{"formula": "rhombohedral bismuth telluride", "sg": "R3̄m", "case": "Pd atom occupying a Bi lattice site", "xc": "r²SCAN+rVV10", "distance from the Pd atom to its nearest neighbour, Te (charge 0) [Å]": 2.71, "displacement of the Pd atom from the lattice site (charge 0) [Å]": 0.29, "distance from the Pd atom to its nearest neighbour, Te (charge -3) [Å]": 2.64, "displacement of the Pd atom from the lattice site (charge -3) [Å]": 1.64}
{"formula": "tellurantimony (antimony telluride)", "case": "Pd atom occupying a Sb lattice site", "xc": "DD-RSH-CAM", "distance from the Pd atom to its nearest neighbour, Te (charge -1) [Å]": 2.68, "displacement of the Pd atom from the lattice site (charge -1) [Å]": 0.22, "distance from the Pd atom to its nearest neighbour, Te (charge -2) [Å]": 2.77, "displacement of the Pd atom from the lattice site (charge -2) [Å]": 0.09, "distance from the Pd atom to its nearest neighbour, Te (charge -3) [Å]": 2.64, "displacement of the Pd atom from the lattice site (charge -3) [Å]": 1.66}